{"compound": "Y2RuIrGa", "space_group": "Imm2", "method": "r²SCAN", "plasma frequency [eV]": 3.59, "rms Fermi velocity [×10⁵ m/s]": 4.43, "resistivity times mean free path [×10⁻¹⁶ Ω m²]": 17.8, "lowest plasma frequency [eV]": 2.91, "highest plasma frequency [eV]": 4.60, "resistivity times mean free path along best axis [×10⁻¹⁶ Ω m²]": 11.1}
{"compound": "Zn3AuTi4", "space_group": "Pmma, #51", "method": "r²SCAN", "plasma frequency [eV]": 2.88, "rms Fermi velocity [×10⁵ m/s]": 3.23, "resistivity times mean free path [×10⁻¹⁶ Ω m²]": 20.5, "lowest plasma frequency [eV]": 2.34, "highest plasma frequency [eV]": 3.31, "resistivity times mean free path along best axis [×10⁻¹⁶ Ω m²]": 16.5}
{"compound": "Ni3YLa", "space_group": "Cmcm, #63", "method": "r²SCAN", "plasma frequency [eV]": 2.43, "rms Fermi velocity [×10⁵ m/s]": 2.18, "resistivity times mean free path [×10⁻¹⁶ Ω m²]": 21.8, "lowest plasma frequency [eV]": 1.56, "highest plasma frequency [eV]": 2.89, "resistivity times mean free path along best axis [×10⁻¹⁶ Ω m²]": 15.2}
{"compound": "InPdHf", "space_group": "P-62c, #190", "method": "r²SCAN", "plasma frequency [eV]": 1.51, "rms Fermi velocity [×10⁵ m/s]": 2.15, "resistivity times mean free path [×10⁻¹⁶ Ω m²]": 50.0, "lowest plasma frequency [eV]": 0.95, "highest plasma frequency [eV]": 2.24, "resistivity times mean free path along best axis [×10⁻¹⁶ Ω m²]": 25.0}
{"compound": "Al8Cu4Eu", "space_group": "I4/mmm, #139", "method": "r²SCAN", "plasma frequency [eV]": 3.77, "rms Fermi velocity [×10⁵ m/s]": 5.90, "resistivity times mean free path [×10⁻¹⁶ Ω m²]": 22.1, "lowest plasma frequency [eV]": 3.54, "highest plasma frequency [eV]": 4.18, "resistivity times mean free path along best axis [×10⁻¹⁶ Ω m²]": 17.8}
{"compound": "Al2Cu3PdTi2", "space_group": "P-4m2, #115", "method": "r²SCAN", "plasma frequency [eV]": 3.53, "rms Fermi velocity [×10⁵ m/s]": 4.77, "resistivity times mean free path [×10⁻¹⁶ Ω m²]": 19.2, "lowest plasma frequency [eV]": 3.42, "highest plasma frequency [eV]": 3.58, "resistivity times mean free path along best axis [×10⁻¹⁶ Ω m²]": 18.3}
{"compound": "BaCuSn2", "space_group": "Cmmm", "method": "r²SCAN", "plasma frequency [eV]": 3.91, "rms Fermi velocity [×10⁵ m/s]": 6.43, "resistivity times mean free path [×10⁻¹⁶ Ω m²]": 22.0, "lowest plasma frequency [eV]": 2.82, "highest plasma frequency [eV]": 4.76, "resistivity times mean free path along best axis [×10⁻¹⁶ Ω m²]": 14.9}
{"compound": "GaAg2Mg", "space_group": "P4/mmm, #123", "method": "r²SCAN", "plasma frequency [eV]": 7.58, "rms Fermi velocity [×10⁵ m/s]": 12.5, "resistivity times mean free path [×10⁻¹⁶ Ω m²]": 11.0, "lowest plasma frequency [eV]": 6.62, "highest plasma frequency [eV]": 8.02, "resistivity times mean free path along best axis [×10⁻¹⁶ Ω m²]": 10.1}